Relaxed structures from a DFT study of a neutral In atom on Si's site in clean Si(001)-2×1, with its top layer of Ge

They can include metastable forms and reference structures, such as a clean host or a free molecule. Learned potentials proposed many of the starting structures, and made any amorphous part.

A slab (Ge16H32InSi207, net moment 1 μB), relaxed in r2SCAN+rVV10 with the first 64 atoms held:
256
Lattice="15.3748 0 0 0 15.3748 0 0 0 32.5" pbc="T T F"
H 1.133 1.922 6
H 2.711 1.922 6
H 4.977 1.922 6
H 6.554 1.922 6
H 8.82 1.922 6
H 10.398 1.922 6
H 12.664 1.922 6
H 14.242 1.922 6
H 1.133 5.766 6
H 2.711 5.766 6
H 4.977 5.766 6
H 6.554 5.766 6
H 8.82 5.766 6
H 10.398 5.766 6
H 12.664 5.766 6
H 14.242 5.766 6
H 1.133 9.609 6
H 2.711 9.609 6
H 4.977 9.609 6
H 6.554 9.609 6
H 8.82 9.609 6
H 10.398 9.609 6
H 12.664 9.609 6
H 14.242 9.609 6
H 1.133 13.453 6
H 2.711 13.453 6
H 4.977 13.453 6
H 6.554 13.453 6
H 8.82 13.453 6
H 10.398 13.453 6
H 12.664 13.453 6
H 14.242 13.453 6
Si 0 1.922 6.968
Si 3.844 1.922 6.968
Si 7.687 1.922 6.968
Si 11.531 1.922 6.968
Si 0 5.766 6.968
Si 3.844 5.766 6.968
Si 7.687 5.766 6.968
Si 11.531 5.766 6.968
Si 0 9.609 6.968
Si 3.844 9.609 6.968
Si 7.687 9.609 6.968
Si 11.531 9.609 6.968
Si 0 13.453 6.968
Si 3.844 13.453 6.968
Si 7.687 13.453 6.968
Si 11.531 13.453 6.968
Si 0 0 8.327
Si 3.844 0 8.327
Si 7.687 0 8.327
Si 11.531 0 8.327
Si 0 3.844 8.327
Si 3.844 3.844 8.327
Si 7.687 3.844 8.327
Si 11.531 3.844 8.327
Si 0 7.687 8.327
Si 3.844 7.687 8.327
Si 7.687 7.687 8.327
Si 11.531 7.687 8.327
Si 0 11.531 8.327
Si 3.844 11.531 8.327
Si 7.687 11.531 8.327
Si 11.531 11.531 8.327
Si 1.923 0 9.681
Si 5.766 0 9.687
Si 9.609 0 9.681
Si 13.453 0 9.687
Si 1.922 3.844 9.682
Si 5.766 3.844 9.687
Si 9.609 3.844 9.681
Si 13.453 3.843 9.687
Si 1.922 7.687 9.682
Si 5.766 7.687 9.687
Si 9.609 7.687 9.682
Si 13.453 7.687 9.687
Si 1.922 11.533 9.683
Si 5.766 11.531 9.687
Si 9.609 11.531 9.681
Si 13.452 11.531 9.687
Si 1.923 1.922 11.037
Si 5.766 1.922 11.047
Si 9.609 1.922 11.037
Si 13.452 1.921 11.047
Si 1.922 5.765 11.039
Si 5.766 5.765 11.048
Si 9.609 5.765 11.037
Si 13.452 5.765 11.048
Si 1.922 9.61 11.038
Si 5.766 9.609 11.047
Si 9.609 9.609 11.037
Si 13.453 9.609 11.048
Si 1.923 13.455 11.04
Si 5.767 13.453 11.047
Si 9.608 13.453 11.037
Si 13.451 13.453 11.047
Si 0.006 1.92 12.399
Si 3.84 1.922 12.4
Si 7.693 1.921 12.401
Si 11.524 1.923 12.401
Si 0.005 5.764 12.402
Si 3.839 5.765 12.402
Si 7.694 5.765 12.402
Si 11.524 5.765 12.402
Si 0.006 9.61 12.401
Si 3.839 9.609 12.401
Si 7.693 9.609 12.402
Si 11.525 9.61 12.402
Si 0.003 13.455 12.4
Si 3.841 13.453 12.403
Si 7.694 13.453 12.402
Si 11.523 13.455 12.401
Si 0 0.001 13.76
Si 3.836 0.002 13.761
Si 7.694 0.001 13.761
Si 11.515 0.002 13.761
Si 0.011 3.84 13.759
Si 3.839 3.842 13.761
Si 7.7 3.842 13.761
Si 11.523 3.844 13.761
Si 0.005 7.687 13.759
Si 3.833 7.687 13.76
Si 7.694 7.687 13.761
Si 11.517 7.688 13.76
Si 0.014 11.534 13.758
Si 3.842 11.53 13.762
Si 7.701 11.531 13.76
Si 11.524 11.533 13.76
Si 5.766 0.003 15.106
Si 9.603 0.004 15.143
Si 13.442 0.011 15.103
Si 1.925 3.836 15.136
Si 5.771 3.842 15.102
Si 9.612 3.844 15.142
Si 13.455 3.843 15.1
Si 1.918 7.684 15.135
Si 5.763 7.686 15.102
Si 9.605 7.688 15.14
Si 13.447 7.69 15.098
Si 1.928 11.53 15.136
Si 5.774 11.529 15.104
Si 9.612 11.532 15.141
Si 13.458 11.539 15.095
Si 1.917 15.366 15.13
Si 13.453 5.766 16.446
Si 13.453 9.618 16.443
Si 13.457 13.462 16.447
Si 1.914 1.907 16.495
Si 5.771 1.925 16.462
Si 9.604 1.925 16.515
Si 13.434 1.93 16.464
Si 1.922 5.759 16.499
Si 5.766 5.763 16.451
Si 9.608 5.766 16.508
Si 1.922 9.607 16.499
Si 5.773 9.606 16.457
Si 9.61 9.609 16.508
Si 1.931 13.45 16.506
Si 5.769 13.453 16.453
Si 9.609 13.456 16.507
Si 3.862 1.893 17.824
Si 15.34 1.914 17.829
Si 3.869 5.75 17.832
Si 7.658 5.764 17.841
Si 11.561 5.772 17.833
Si 15.348 5.762 17.83
Si 3.871 9.599 17.831
Si 7.667 9.603 17.85
Si 11.564 9.621 17.833
Si 15.346 9.612 17.827
Si 3.881 13.442 17.846
Si 7.659 13.454 17.841
Si 11.563 13.471 17.831
Si 15.354 13.453 17.83
Si 7.663 1.936 17.86
Si 11.539 1.944 17.865
Si 7.661 0.002 19.204
Si 11.588 0.009 19.207
Si 3.844 3.81 19.169
Si 15.299 3.834 19.181
Si 7.62 3.863 19.228
Si 11.519 3.879 19.229
Si 3.907 7.676 19.184
Si 7.674 7.676 19.211
Si 11.616 7.695 19.182
Si 15.35 7.689 19.181
Si 3.879 11.513 19.198
Si 7.629 11.531 19.201
Si 15.321 11.532 19.186
Si 11.567 11.553 19.184
Si 3.918 15.363 19.21
Si 15.352 15.37 19.193
Si 1.882 3.824 20.448
Si 1.941 7.683 20.448
Si 9.623 0.038 20.479
Si 9.557 3.959 20.546
Si 9.667 7.722 20.455
Si 1.906 11.52 20.459
Si 9.601 11.579 20.453
Si 1.947 15.366 20.463
Si 5.698 3.802 20.621
Si 13.423 3.843 20.632
Si 5.783 7.661 20.633
Si 13.49 7.682 20.638
Si 13.439 11.539 20.627
Si 13.481 15.37 20.64
Si 5.751 11.499 20.653
Si 5.803 15.359 20.668
Si 1.924 1.913 21.806
Si 9.611 1.979 21.798
Si 1.867 5.753 21.77
Si 1.934 9.598 21.801
Si 9.634 9.652 21.764
Si 1.926 13.441 21.798
Si 9.607 13.486 21.825
Si 9.68 5.91 21.927
Si 13.46 1.921 22.019
Si 5.628 5.723 21.974
Si 13.48 5.751 22.029
Si 5.784 9.563 22.041
Si 13.477 9.617 22.008
Si 5.77 13.418 22.048
Si 13.459 13.448 22.034
Si 5.779 1.911 22.066
Si 3.768 1.774 23.318
Si 11.461 1.824 23.273
Si 0.074 2.044 23.304
Si 7.812 1.967 23.322
Si 0.072 5.625 23.298
Si 3.681 5.872 23.257
Si 3.78 9.448 23.309
Si 11.485 9.492 23.265
Si 7.822 9.603 23.254
Si 0.085 9.734 23.296
Si 7.754 13.202 23.334
Si 0.084 13.316 23.299
Si 3.765 13.554 23.303
Si 11.463 13.579 23.311
Si 11.55 5.911 23.356
In 7.53 5.296 23.626
Ge 2.876 3.819 24.11
Ge 8.821 7.558 24.102
Ge 0.932 7.679 24.108
Ge 2.911 11.499 24.114
Ge 10.596 11.516 24.111
Ge 8.669 15.249 24.098
Ge 0.936 15.368 24.113
Ge 10.644 3.856 24.184
Ge 11.029 0.02 24.904
Ge 0.505 3.835 24.917
Ge 3.309 7.648 24.905
Ge 11.165 7.73 24.945
Ge 8.23 11.384 24.927
Ge 0.531 11.521 24.912
Ge 3.313 15.349 24.916
Ge 8.427 3.435 25.274

A slab (Ge16H32InSi207, net moment 1 μB), relaxed in r2SCAN+rVV10 with the first 64 atoms held:
256
Lattice="15.3748 0 0 0 15.3748 0 0 0 32.5" pbc="T T F"
H 1.133 1.922 6
H 2.711 1.922 6
H 4.977 1.922 6
H 6.554 1.922 6
H 8.82 1.922 6
H 10.398 1.922 6
H 12.664 1.922 6
H 14.242 1.922 6
H 1.133 5.766 6
H 2.711 5.766 6
H 4.977 5.766 6
H 6.554 5.766 6
H 8.82 5.766 6
H 10.398 5.766 6
H 12.664 5.766 6
H 14.242 5.766 6
H 1.133 9.609 6
H 2.711 9.609 6
H 4.977 9.609 6
H 6.554 9.609 6
H 8.82 9.609 6
H 10.398 9.609 6
H 12.664 9.609 6
H 14.242 9.609 6
H 1.133 13.453 6
H 2.711 13.453 6
H 4.977 13.453 6
H 6.554 13.453 6
H 8.82 13.453 6
H 10.398 13.453 6
H 12.664 13.453 6
H 14.242 13.453 6
Si 0 1.922 6.968
Si 3.844 1.922 6.968
Si 7.687 1.922 6.968
Si 11.531 1.922 6.968
Si 0 5.766 6.968
Si 3.844 5.766 6.968
Si 7.687 5.766 6.968
Si 11.531 5.766 6.968
Si 0 9.609 6.968
Si 3.844 9.609 6.968
Si 7.687 9.609 6.968
Si 11.531 9.609 6.968
Si 0 13.453 6.968
Si 3.844 13.453 6.968
Si 7.687 13.453 6.968
Si 11.531 13.453 6.968
Si 0 0 8.327
Si 3.844 0 8.327
Si 7.687 0 8.327
Si 11.531 0 8.327
Si 0 3.844 8.327
Si 3.844 3.844 8.327
Si 7.687 3.844 8.327
Si 11.531 3.844 8.327
Si 0 7.687 8.327
Si 3.844 7.687 8.327
Si 7.687 7.687 8.327
Si 11.531 7.687 8.327
Si 0 11.531 8.327
Si 3.844 11.531 8.327
Si 7.687 11.531 8.327
Si 11.531 11.531 8.327
Si 1.922 -0.001 9.683
Si 5.766 0 9.687
Si 9.609 0 9.682
Si 13.452 0.001 9.687
Si 1.922 3.844 9.682
Si 5.766 3.844 9.686
Si 9.609 3.844 9.681
Si 13.453 3.844 9.687
Si 1.922 7.687 9.681
Si 5.766 7.687 9.686
Si 9.609 7.687 9.681
Si 13.453 7.687 9.687
Si 1.922 11.531 9.682
Si 5.766 11.531 9.687
Si 9.609 11.531 9.681
Si 13.452 11.531 9.687
Si 1.923 1.923 11.038
Si 5.767 1.923 11.047
Si 9.609 1.922 11.037
Si 13.453 1.923 11.048
Si 1.922 5.766 11.039
Si 5.767 5.766 11.047
Si 9.609 5.766 11.037
Si 13.452 5.766 11.048
Si 1.923 9.608 11.037
Si 5.767 9.608 11.046
Si 9.609 9.608 11.037
Si 13.452 9.609 11.047
Si 1.922 13.452 11.041
Si 5.766 13.453 11.048
Si 9.608 13.453 11.037
Si 13.45 13.453 11.047
Si 0.007 1.924 12.401
Si 3.84 1.924 12.401
Si 7.694 1.923 12.402
Si 11.524 1.924 12.402
Si 0.005 5.767 12.401
Si 3.84 5.767 12.401
Si 7.694 5.766 12.402
Si 11.524 5.766 12.402
Si 0.006 9.607 12.398
Si 3.84 9.608 12.4
Si 7.694 9.607 12.401
Si 11.524 9.608 12.401
Si 0.001 13.451 12.401
Si 3.841 13.454 12.404
Si 7.693 13.452 12.403
Si 11.522 13.453 12.401
Si 0.008 0 13.757
Si 3.838 0.004 13.761
Si 7.695 0.001 13.761
Si 11.517 0.001 13.759
Si 0.011 3.846 13.761
Si 3.84 3.846 13.761
Si 7.701 3.845 13.761
Si 11.523 3.846 13.762
Si 0.005 7.688 13.761
Si 3.835 7.687 13.761
Si 7.694 7.687 13.762
Si 11.515 7.687 13.762
Si 0.005 11.527 13.758
Si 3.842 11.528 13.758
Si 7.7 11.528 13.76
Si 11.52 11.53 13.76
Si 1.922 0.001 15.133
Si 5.768 0.003 15.106
Si 9.605 0.002 15.141
Si 13.449 0.001 15.093
Si 1.926 3.848 15.135
Si 5.772 3.845 15.102
Si 9.612 3.847 15.143
Si 13.455 3.847 15.102
Si 1.919 7.69 15.136
Si 5.764 7.686 15.105
Si 9.603 7.686 15.144
Si 13.446 7.687 15.1
Si 1.924 11.534 15.126
Si 5.773 11.524 15.102
Si 9.61 11.526 15.142
Si 13.449 11.52 15.101
Si 13.449 1.922 16.446
Si 5.772 13.449 16.448
Si 13.464 13.45 16.436
Si 1.92 1.924 16.496
Si 5.775 1.928 16.458
Si 9.611 1.925 16.51
Si 1.922 5.77 16.504
Si 5.77 5.764 16.458
Si 9.608 5.766 16.515
Si 13.447 5.77 16.455
Si 1.914 9.618 16.493
Si 5.768 9.605 16.461
Si 9.601 9.605 16.515
Si 13.43 9.6 16.462
Si 1.937 13.451 16.496
Si 9.611 13.451 16.502
Si 3.869 1.921 17.826
Si 11.561 1.927 17.84
Si 15.344 1.925 17.826
Si 3.872 5.774 17.837
Si 11.556 5.769 17.849
Si 15.345 5.769 17.833
Si 3.86 9.623 17.826
Si 15.338 9.616 17.824
Si 3.884 13.448 17.837
Si 7.662 13.446 17.837
Si 11.572 13.45 17.815
Si 15.362 13.454 17.818
Si 7.668 1.935 17.855
Si 7.66 5.765 17.853
Si 7.659 9.599 17.859
Si 11.536 9.586 17.866
Si 3.916 0.001 19.185
Si 3.862 3.841 19.182
Si 11.554 3.85 19.205
Si 15.298 3.844 19.187
Si 7.642 3.855 19.232
Si 3.882 7.71 19.181
Si 7.649 7.674 19.229
Si 15.327 7.699 19.18
Si 3.889 11.53 19.206
Si 7.633 11.528 19.206
Si 11.571 11.537 19.181
Si 15.329 11.539 19.179
Si 7.671 15.371 19.189
Si 11.616 15.365 19.174
Si 15.368 15.373 19.175
Si 11.541 7.662 19.253
Si 1.887 3.835 20.445
Si 1.916 7.694 20.448
Si 9.654 15.347 20.434
Si 9.608 3.861 20.515
Si 1.912 11.529 20.459
Si 9.61 11.521 20.452
Si 1.957 15.372 20.454
Si 5.797 0.001 20.631
Si 5.727 3.849 20.633
Si 9.576 7.616 20.568
Si 5.749 7.721 20.633
Si 13.465 7.696 20.643
Si 13.45 11.547 20.616
Si 13.502 15.37 20.616
Si 13.427 3.855 20.65
Si 5.762 11.525 20.669
Si 1.939 1.92 21.794
Si 9.705 1.888 21.761
Si 1.814 5.762 21.766
Si 1.939 9.608 21.801
Si 9.641 9.613 21.8
Si 9.63 13.443 21.795
Si 1.938 13.452 21.797
Si 5.757 1.928 22.017
Si 13.488 1.908 22.006
Si 9.607 5.689 21.999
Si 5.559 5.79 21.962
Si 13.438 5.787 22.046
Si 13.486 9.637 22.006
Si 5.779 13.468 22.039
Si 13.478 13.458 22.015
Si 5.808 9.609 22.085
Si 7.809 1.945 23.203
Si 3.623 5.91 23.244
Si 3.773 1.8 23.313
Si 11.513 1.797 23.273
Si 0.092 2.045 23.289
Si 0.033 5.636 23.306
Si 3.78 9.477 23.312
Si 11.509 9.524 23.283
Si 0.092 9.745 23.294
Si 7.849 9.817 23.332
Si 0.093 13.325 23.295
Si 7.785 13.361 23.301
Si 3.779 13.583 23.305
Si 11.485 13.583 23.285
Si 11.494 5.893 23.371
In 7.332 5.96 23.756
Ge 0.95 0 24.11
Ge 2.864 3.844 24.1
Ge 0.918 7.685 24.112
Ge 2.916 11.531 24.114
Ge 10.613 11.555 24.117
Ge 8.754 15.358 24.098
Ge 8.689 3.882 24.243
Ge 8.844 7.923 24.344
Ge 11.115 3.807 24.498
Ge 3.326 0 24.915
Ge 11.118 0.008 24.901
Ge 0.492 3.836 24.909
Ge 3.296 7.673 24.908
Ge 11.241 7.769 24.943
Ge 0.536 11.535 24.911
Ge 8.238 11.612 24.943
